First-principles data

TaAsSe in Immm, on the lattice of TaAsTe; DFT-r2SCAN; calculated bandgap energy 0.00 eV
Ga₄ZnMnO₈ in F-43m, biaxial ε∥ = +1%, (111) plane; DFT-HSE06; maximum local spin moment 4.531 μ_B
CuNi₅ in P-6m2, biaxial ε∥ = +1.5%, (0001) plane; DFT-HSE06; net magnetic moment μ 0.72 Bohr magnetons per atom
Sn6Ge5Si5 in P3m1, +2% biaxial strain in the (0001) plane, other dimensions held; SOGGA; energy relative to the unstrained structure 9.346 meV per atom; mean biaxial stress (tension positive) 2.896 GPa
SrRaSTe in R3m, with the lattice vectors of BaSrSTe; DFT-r2SCAN; electron effective mass 0.41 m_e
WRh₂MnO₈ in Cmmm, -3.6% biaxial strain in (100), no Poisson relaxation; DFT-r2SCAN; net magnetic moment μ 0.26 Bohr magnetons per atom
trifluorophosphine in Ama2, at a pressure of 2 GPa; DFT (LDA) (remark: doubtful); electron effective mass 2.06 m_e
GaLa₃ in P4/mmm; DFT-HSE06 (remark: doubtful: it relaxed to a cell whose proportions differ from the given one's by over 8%); calculated bandgap energy 0.00 eV [experiment: GaLa3 (phase not stated): band gap 0 eV (a metal, no gap)]
CuAuZr₄ in I422; EAM (force field) (remark: without LO-TO splitting); maximum zone-center phonon frequency (no LO-TO splitting) 219 cm⁻¹
Zr2InN in P63/mmc, +0.8% biaxial strain in the (0001) plane; HISS; DOS near EF (about ±0.2 eV) 0.338 states/eV per atom; energy relative to the unstrained structure 1.887 meV per atom; mean biaxial stress (tension positive) 2.341 GPa
FeIr₃ in Cmcm; DFT-r2SCAN; DOS near EF (about ±0.4 eV) 0.846 states/eV per atom; maximum local spin moment 3.054 μ_B
ordered Sc₃Hf₀.₅Zr₀.₅ in Pmm2; DFT-HSE06 (remark: doubtful: it includes the strain energy of another functional's geometry); ΔHf 0.01 eV atom⁻¹
PdAg₉ in P4/m; SevenNet-0 (machine-learned potential); Voigt–Reuss–Hill shear modulus 17.51 GPa; VRH Young's modulus 49.47 GPa; elastic stiffness coefficient c11 113.5 GPa; elastic stiffness coefficient c12 82.53 GPa; elastic stiffness coefficient c13 87.60 GPa; elastic stiffness coefficient c33 110.1 GPa
HfCs₂O₃ in P2₁/c; r2SCAN+D3(BJ); cell volume per atom 25.3 Å^3/atom
antimony(III) oxide in P2₁/m; r2SCAN+D3(BJ); average distance from the Sb site to its 3 nearest neighbors 1.988 Å
WNb₃S₆ in R3; DFT-PBEsol; cell volume per atom 17.2 Å^3/atom
lithium antimonate in R-3c; DFT-r2SCAN; electron effective mass 0.50 m_e
C₇H₈O₂Te in P-1, at a pressure of 1 GPa; r2SCAN+D3(BJ)-ATM (remark: doubtful); directionally averaged hole effective mass (harmonic mean) 1.663 m_e
Au6InO8 in Fm-3m; MACE-MPA-0 (machine-learned potential) (remark: without LO-TO splitting); maximum zone-center phonon frequency (no LO-TO splitting) 482 cm⁻¹
AlB₄N₅ in I-4, uniaxial strain ε = -1.5% along [001]; DFT-r2SCAN; calculated bandgap energy 4.48 eV
Li₂SiSe₃ in Cmc2₁; revPBE0; calculated direct band gap 4.244 eV; median energy of optical transitions 7.988 eV
SnCdBe₄S₆ in P2/m; DFT-PBEsol; K0 89 GPa
SnCd₂GeP₄ in P1; SG4; calculated bandgap energy 0.00 eV
ordered In₀.₂₅Ga₀.₇₅N in Pmm2; DFT-r2SCAN; K0 180 GPa